Calculated properties

silver cadmium iodide Ag2CdI4 (space group I-42m), (101)-oriented surface, 22.7 Å thick layer by HSE06 → computed lowest direct band-gap energy E_dir 3.119 eV
BrClRbTl (space group P4/mmm), neutral interstitial rubidium (Rb_i), 32-atom host supercell, chemical potentials taken from the elemental phases by HSE06 (remark: doubtful: it includes the strain energy of another functional's geometry) → defect formation enthalpy ΔH_f 0.77 eV